r2SCAN predicts that a free-standing 2D crystal of Sb<sub>2</sub>Se<sub>2</sub>Te (at an in-plane biaxial strain of -1.5%) (remark: doubtful) has an E<sub>vac</sub> − E<sub>VBM</sub> of 5.55 eV.
r²SCAN+rVV10 gives a free-standing 2D crystal of Sc<sub>3</sub>Sb<sub>5</sub>Te<sub>12</sub> (remark: doubtful: it includes the strain energy of another functional's geometry) an E<sub>mix</sub> (reference: Sc<sub>2</sub>Te<sub>3</sub> and Sb<sub>2</sub>Te<sub>3</sub> sheets of the same type) of -7.238 meV/atom.
r2SCAN gives the (010) surface of Sc2In3AlN6 (space group C2/m) (9.6 Å film) an E<sub>vac</sub> − E<sub>VBM</sub> of 4.04 eV.
HSE06@PBE gives rock-salt NaBr a theoretical energy band gap of 5.34 eV. In the lab, it shows a band gap of 7.5 eV (rock-salt, approximate).
PBEsol gives Mg<sub>2</sub>CdZn<sub>3</sub>O<sub>6</sub> (space group No. 156) a lattice parameter a of 3.051 Å and a c-axis length of 15.03 Å.
HSE06 predicts that a free-standing 2D crystal of ZrNCl (space group No. 166) (number of layers: 2) has an EA of 4.42 eV.
r²SCAN+rVV10 gives GaFe<sub>3</sub>O<sub>6</sub> (space group No. 146) an electronic density of states near the Fermi level (within about 0.4 eV) of 0.526 states/eV per atom, a spin polarization ratio near the Fermi energy of -36.05 % and a max. atomic spin moment m<sub>s</sub> of 3.975 μB.
MACE-MPA-0 (machine-learned potential) predicts that ordered Ge<sub>0.5</sub>Si<sub>0.5</sub>O<sub>2</sub> (space group No. 113) has a cell volume per atom of 8.9 Å³ per atom.